First-principles data

According to B3LYP-D4/C-PCM with no outer waters, aqueous [Pb(HSO4)(H2O)5]⁺ (roughly octahedral, singlet, ligand bound by 1 sulfuryl O, protonated at sulfuryl O; ligand, in any protonation state: sulfate) has a largest harmonic wavenumber of 3834 1/cm.
At the B3LYP-D4/C-PCM with no outer waters level, [Fe(C4H4O6)(OH)(H2O)3]⁻(aq) (distorted trigonal bipyramidal, quintet, ligand bound by 1 carboxyl O, protonated at alcohol O ×2; ligand, in any protonation state: L-tartrate) shows a largest harmonic wavenumber of 3818 1/cm.
At the B3LYP-D4/C-PCM with no outer waters level, PbBr(H2O)4⁺ (aq) (roughly square pyramidal, singlet) shows a largest harmonic wavenumber of 3834 1/cm.
At the B3LYP-D4/C-PCM with no outer waters level, aqueous [Rh(C2H3N3)(H2O)5]³⁺ (octahedral, singlet, ligand bound by 1 ring N, protonated at ring N; ligand, in any protonation state: 1,2,4-triazole) shows a largest harmonic wavenumber of 3768 1/cm.
At the B3LYP-D4/C-PCM with no outer waters level, the [Hf(C2H3O2)2(H2O)4]²⁺ complex in water (dodecahedral, singlet, ligand bound by 4 carboxyl O; ligand, in any protonation state: acetate) shows a largest harmonic wavenumber of 3809 1/cm.
According to B3LYP-D4/C-PCM with no outer waters, [B(C2H3O2)2(OH)(H2O)](aq) (tetrahedral, singlet, ligand bound by 2 carboxyl O; ligand, in any protonation state: acetate) has a largest harmonic wavenumber of 3756 1/cm.
At the B3LYP-D4/C-PCM with no outer waters level, aqueous [Hf(C6H4O2)(H2O)6]²⁺ (dodecahedral, singlet, ligand bound by 2 phenolic O; ligand, in any protonation state: catecholate) shows a largest harmonic wavenumber of 3820 1/cm.
According to B3LYP-D4/C-PCM with no outer waters, [MoO2(C3H2O4)(C3H3O4)(OH)]²⁻ in aqueous solution (distorted octahedral, singlet, ligand bound by 3 carboxyl O, protonated at carboxyl O; ligand, in any protonation state: malonate) has a largest harmonic wavenumber of 3266 1/cm.
According to B3LYP-D4/C-PCM with no outer waters, [CeF4(OH)(H2O)2]⁻(aq) (pent. bipyramidal, mult. = 1) has a largest harmonic wavenumber of 3846 1/cm.
According to B3LYP-D4/C-PCM with no outer waters, [Sr(NO3)(OH)(H2O)6](aq) (distorted dodecahedral, singlet, ligand bound by 1 O; ligand, in any protonation state: nitrate) has a largest harmonic wavenumber of 3843 1/cm.
According to B3LYP-D4/C-PCM with no outer waters, [Sr(SO4)(OH)(H2O)5]⁻(aq) (capped trigonal prismatic, singlet, ligand bound by 1 sulfuryl O; ligand, in any protonation state: sulfate) has a largest harmonic wavenumber of 3848 1/cm.
According to B3LYP-D4/C-PCM with no outer waters, [VCl5(H2O)]⁻(aq) (octahedral coordination, spin doublet) has a largest harmonic wavenumber of 3804 1/cm.
At the B3LYP-D4/C-PCM with no outer waters level, [Hf(C6H10NO4)(OH)(H2O)2](aq) (distorted capped trigonal prismatic, singlet, ligand bound by 2 alcohol O, 1 amine N and 1 carboxyl O; ligand, in any protonation state: bicinate) shows a largest harmonic wavenumber of 3836 1/cm.
At the B3LYP-D4/C-PCM with no outer waters level, [Ta(C6H5O)(OH)5]⁻(aq) (octahedral, singlet, ligand bound by 1 phenolic O; ligand, in any protonation state: phenolate) shows a largest harmonic wavenumber of 3825 1/cm.
According to B3LYP-D4/C-PCM with no outer waters, the aqueous [Ru(NH3)3(H2O)4] complex with a net charge of +4 (capped trigonal prism (CTP), spin singlet) has a largest harmonic wavenumber of 3767 1/cm.
According to B3LYP-D4/C-PCM with no outer waters, the [Mn(C2H3N3)2(H2O)4]²⁺ complex in water (octahedral, sextet, ligand bound by 2 ring N, protonated at ring N ×2; ligand, in any protonation state: 1,2,4-triazole) has a largest harmonic wavenumber of 3835 1/cm.
According to B3LYP-D4/C-PCM with no outer waters, [Hf(C6H6NO6)(OH)(H2O)3](aq) (dodecahedral, singlet, ligand bound by 1 amine N and 3 carboxyl O; ligand, in any protonation state: nitrilotriacetate) has a largest harmonic wavenumber of 3838 1/cm.
At the B3LYP-D4/C-PCM with no outer waters level, [Cu(H3SiO4)2]⁻(aq) (linear, singlet, ligand bound by 2 O, protonated at O ×6; ligand, in any protonation state: silicate) shows a largest harmonic wavenumber of 3822 1/cm.
According to B3LYP-D4/C-PCM with no outer waters, the [Pd(C3H4N2)2(H2O)2]²⁺ complex in water (square planar, singlet, ligand bound by 2 ring N, protonated at ring N ×2; ligand, in any protonation state: imidazole) has a largest harmonic wavenumber of 3787 1/cm.
According to B3LYP-D4/C-PCM with no outer waters, the [YBr(H2O)7]²⁺ complex in water (square antiprismatic, spin multiplicity 1) has a largest harmonic wavenumber of 3831 1/cm.
According to B3LYP-D4/C-PCM with no outer waters, Fe(C7H4O3)(H2O)4⁺ (aq) (octahedral, sextet, ligand bound by 1 carboxyl O and 1 phenolic O; ligand, in any protonation state: salicylate) has a largest harmonic wavenumber of 3819 1/cm.
At the B3LYP-D4/C-PCM with no outer waters level, Bi(H3SiO4)(OH)(H2O)5⁺ (aq) (distorted pentagonal bipyramidal, singlet, ligand bound by 1 O, protonated at O ×3; ligand, in any protonation state: silicate) shows a largest harmonic wavenumber of 3840 1/cm.